Calculated properties

crystal & case & theory & remark & ΔG°(25 °C) [kJ mol⁻¹] \\
\hline
aqueous conversion of [Hf(C6H4O2)2(H2O)3] (distorted pentagonal bipyramidal, singlet, ligand bound by 4 phenolic O) to [Hf(C6H4O2)(C6H5O2)(OH)(H2O)3] (pentagonal bipyramidal, singlet, ligand bound by 3 phenolic O, protonated at phenolic O) & balanced by liquid water; ligand, in any protonation state: catecholate & PBE0-D3(BJ)/SMD//B3LYP-D4 with no outer waters & not checked against measurements & 11.8 \\
aqueous conversion of [Ce(C5H7O2)(H2O)6]³⁺ (square antiprismatic, singlet, ligand bound by 2 carbonyl O) to [Ce(C5H7O2)(H2O)7]³⁺ (capped square antiprismatic, singlet, ligand bound by 2 carbonyl O) & balanced by liquid water; ligand, in any protonation state: acetylacetonate & r2SCAN-D4/SMD//B3LYP-D4 with no outer waters & not checked against measurements & -2.1 \\
aqueous conversion of [Ta(C6H4O2)2(OH)(H2O)2] (pentagonal bipyramidal, singlet, ligand bound by 4 phenolic O) to [Ta(C6H4O2)(C6H5O2)(OH)2(H2O)] (octahedral, singlet, ligand bound by 3 phenolic O, protonated at phenolic O) & balanced by liquid water; ligand, in any protonation state: catecholate & LC-ωPBE-D3(BJ)/SMD//B3LYP-D4 with no outer waters & not checked against measurements & -6.8 \\
the aqueous conversion of [Ga(C7H4O3)(H2O)4]⁺ (octahedral, singlet, ligand bound by 1 carboxyl O and 1 phenolic O) to [Ga(C7H5O3)(OH)(H2O)2]⁺ (trigonal bipyramidal, singlet, ligand bound by 1 carboxyl O and 1 phenolic O, protonated at carboxyl O) & balanced by liquid water; ligand, in any protonation state: salicylate & r2SCAN-D4/SMD//B3LYP-D4 with no outer waters & not checked against measurements & 16.1 \\
the aqueous conversion of [Bi(SO4)(OH)(H2O)5] (distorted pentagonal bipyramidal, singlet, ligand bound by 1 sulfuryl O) to [Bi(SO4)(OH)(H2O)3] (octahedral, singlet, ligand bound by 2 sulfuryl O) & balanced by liquid water; ligand, in any protonation state: sulfate & r2SCAN-D4/SMD//B3LYP-D4 with no outer waters & not checked against measurements & -1.4 \\
aqueous conversion of [Y(NO3)(OH)(H2O)5]⁺ (distorted dodecahedral, singlet, ligand bound by 2 O) to [Y(NO3)(OH)(H2O)4]⁺ (pentagonal bipyramidal, singlet, ligand bound by 2 O) & balanced by liquid water; ligand, in any protonation state: nitrate & r2SCAN-D4/SMD//B3LYP-D4 with no outer waters & not checked against measurements & 4.8 \\
aqueous conversion of [Ca(C3H3O4)(H2O)6]⁺ (dodecahedral, singlet, ligand bound by 2 carboxyl O, protonated at carboxyl O) to [Ca(C3H3O4)(H2O)5]⁺ (pentagonal bipyramidal, singlet, ligand bound by 2 carboxyl O, protonated at carboxyl O) & balanced by liquid water; ligand, in any protonation state: malonate & ωB97M-V/SMD//B3LYP-D4 with no outer waters & not checked against measurements & 7.2 \\
aqueous conversion of [Zn(C4H13N3)(H2O)3]²⁺ (octahedral, singlet, ligand bound by 3 amine N) to [Zn(C4H13N3)(H2O)]²⁺ (tetrahedral, singlet, ligand bound by 3 amine N) & balanced by liquid water; ligand, in any protonation state: diethylenetriamine & ωB97M-V/SMD//B3LYP-D4 with no outer waters & not checked against measurements & 4.2 \\
the aqueous conversion of [Hf(C3H6NO3)(OH)3(H2O)] (distorted octahedral, singlet, ligand bound by 1 alcohol O and 1 carboxyl O, protonated at amine N) to [Hf(C3H6NO3)(OH)3(H2O)] (octahedral, singlet, ligand bound by 1 amine N and 1 carboxyl O, protonated at alcohol O) & ligand, in any protonation state: L-serinate & ωB97M-V/SMD//B3LYP-D4 with no outer waters & not checked against measurements & -17.1 \\
aqueous conversion of [Ti(C3H2O4)(H2O)4]⁺ (octahedral, doublet, ligand bound by 2 carboxyl O) to [Ti(C3H3O4)(OH)(H2O)3]⁺ (octahedral, doublet, ligand bound by 2 carboxyl O, protonated at carboxyl O) & balanced by liquid water; ligand, in any protonation state: malonate & r2SCAN-D4/SMD//B3LYP-D4 with no outer waters & not checked against measurements & 11.5 \\
conversion of singlet octahedral [GaI$_2$(H$_2$O)$_4$]⁺ to singlet trigonal bipyramidal [GaI$_2$(H$_2$O)$_3$]⁺ in aqueous solution & equation balanced using liquid H2O & LC-ωPBE-D3(BJ)/SMD//B3LYP-D4 with no outer waters & not checked against measurements & -5.5 \\
aqueous conversion of [Hf(C2H4NO2)(C2H5NO2)(OH)(H2O)3]²⁺ (pentagonal bipyramidal, singlet, ligand bound by 1 amine N and 2 carboxyl O, protonated at amine N) to [Hf(C2H5NO2)2(OH)2(H2O)2]²⁺ (pentagonal bipyramidal, singlet, ligand bound by 3 carboxyl O, protonated at amine N ×2) & balanced by liquid water; ligand, in any protonation state: glycinate & ωB97M-V/SMD//B3LYP-D4 with no outer waters & not checked against measurements & -3.3 \\
the aqueous conversion of [Co(C6H12NO4)(H2O)2]⁺ (distorted octahedral, quartet, ligand bound by 2 alcohol OH, 1 amine N and 1 carboxyl O, protonated at coordinated alcohol O ×2) to [Co(C6H12NO4)(H2O)]⁺ (trigonal bipyramidal, quartet, ligand bound by 2 alcohol OH, 1 amine N and 1 carboxyl O, protonated at coordinated alcohol O ×2) & balanced by liquid water; ligand, in any protonation state: bicinate & r2SCAN-D4/SMD//B3LYP-D4 with no outer waters & not checked against measurements & 8.5 \\
aqueous conversion of [Mn(C2H5O7P2)(OH)(H2O)3]⁻ (octahedral, quintet, ligand bound by 2 phosphoryl O, protonated at alcohol O and phosphoryl O) to [Mn(C2H6O7P2)(OH)2(H2O)2]⁻ (octahedral, quintet, ligand bound by 2 phosphoryl O, protonated at alcohol O and phosphoryl O ×2) & balanced by liquid water; ligand, in any protonation state: 1-hydroxyethane-1,1-diphosphonate & r2SCAN-D4/SMD//B3LYP-D4 with no outer waters & not checked against measurements & 1.7 \\
the aqueous conversion of [Ge(C6H5O7)]⁻ (distorted trigonal pyramidal, singlet, ligand bound by 1 alcohol O and 2 carboxyl O, protonated at carboxyl O) to [Ge(C6H6O7)(OH)]⁻ (trigonal pyramidal, singlet, ligand bound by 1 alcohol O and 1 carboxyl O, protonated at carboxyl O ×2) & balanced by liquid water; ligand, in any protonation state: citrate & PBE0-D3(BJ)/SMD//B3LYP-D4 with no outer waters & not checked against measurements & 20.6 \\
aqueous conversion of [Sr(C2H4NO2)(OH)(H2O)6] (distorted dodecahedral, singlet, ligand bound by 1 carboxyl O) to [Sr(C2H4NO2)(OH)(H2O)4] (octahedral, singlet, ligand bound by 1 carboxyl O) & balanced by liquid water; ligand, in any protonation state: glycinate & ωB97M-V/SMD//B3LYP-D4 with no outer waters & not checked against measurements & 3.3 \\
aqueous conversion of [Mn(C3H4N2)2(H2O)4]²⁺ (octahedral, sextet, ligand bound by 2 ring N, protonated at ring N ×2) to [Mn(C3H4N2)2(H2O)3]²⁺ (trigonal bipyramidal, sextet, ligand bound by 2 ring N, protonated at ring N ×2) & balanced by liquid water; ligand, in any protonation state: imidazole & LC-ωPBE-D3(BJ)/SMD//B3LYP-D4 with no outer waters & not checked against measurements & 1.1 \\
aqueous conversion of [Ru(C2H4NO2)(OH)3(H2O)] (octahedral, triplet, ligand bound by 1 amine N and 1 carboxyl O) to [Ru(C2H4NO2)(OH)3(H2O)2] (octahedral, singlet, ligand bound by 1 amine N) & balanced by liquid water; ligand, in any protonation state: glycinate & r2SCAN-D4/SMD//B3LYP-D4 with no outer waters & not checked against measurements & 55.6 \\
the aqueous conversion of [Fe(C10H12N2O8)(OH)]²⁻ (distorted pentagonal bipyramidal, sextet, ligand bound by 2 amine N and 4 carboxyl O) to [Fe(C10H12N2O8)(OH)]²⁻ (octahedral, sextet, ligand bound by 2 amine N and 3 carboxyl O) & ligand, in any protonation state: ethylenediaminetetraacetate & r2SCAN-D4/SMD//B3LYP-D4 with no outer waters & not checked against measurements & -3.9 \\
aqueous conversion of [La(H2PO4)2(H2O)7]⁺ (tricapped trigonal prismatic, singlet, ligand bound by 2 phosphoryl O, protonated at phosphoryl O ×4) to [La(H2PO4)2(H2O)5]⁺ (dodecahedral, singlet, ligand bound by 3 phosphoryl O, protonated at phosphoryl O ×4) & balanced by liquid water; ligand, in any protonation state: phosphate & LC-ωPBE-D3(BJ)/SMD//B3LYP-D4 with no outer waters & not checked against measurements & -16.0 \\
aqueous conversion of [Fe(C5H7O2)(OH)(H2O)3] (octahedral, quintet, ligand bound by 2 carbonyl O) to [Fe(C5H7O2)(OH)(H2O)2] (trigonal bipyramidal, quintet, ligand bound by 2 carbonyl O) & balanced by liquid water; ligand, in any protonation state: acetylacetonate & ωB97M-V/SMD//B3LYP-D4 with 12 explicit outer waters and a learned potential's vibrations & not checked against measurements; unsure by about 10 kJ/mol & 12.0 \\
aqueous conversion of [Mg(C6H4O2)(OH)(H2O)2]⁻ (trigonal bipyramidal, singlet, ligand bound by 2 phenolic O) to [Mg(C6H4O2)(OH)(H2O)4]⁻ (octahedral, singlet, ligand bound by 1 phenolic O) & balanced by liquid water; ligand, in any protonation state: catecholate & ωB97M-V/SMD//B3LYP-D4 with 12 explicit outer waters and a learned potential's vibrations & not checked against measurements; unsure by about 10 kJ/mol & 7.0 \\
aqueous conversion of [Fe(C3H4N2)2(H2O)4]²⁺ (octahedral, quintet, ligand bound by 2 ring N, protonated at ring N ×2) to [Fe(C3H4N2)2(H2O)3]²⁺ (trigonal bipyramidal, quintet, ligand bound by 2 ring N, protonated at ring N ×2) & balanced by liquid water; ligand, in any protonation state: imidazole & ωB97M-V/SMD//B3LYP-D4 with no outer waters & not checked against measurements & 10.2 \\
aqueous conversion of [Pt(CH2N5)(OH)(H2O)2] (square planar, singlet, ligand bound by 1 ring N) to [Pt(CH3N5)(OH)2(H2O)] (square planar, singlet, ligand bound by 1 ring N, protonated at ring N) & balanced by liquid water; ligand, in any protonation state: 5-aminotetrazolate & ωB97M-V/SMD//B3LYP-D4 with 12 explicit outer waters and a learned potential's vibrations & not checked against measurements; unsure by about 10 kJ/mol & 8.0 \\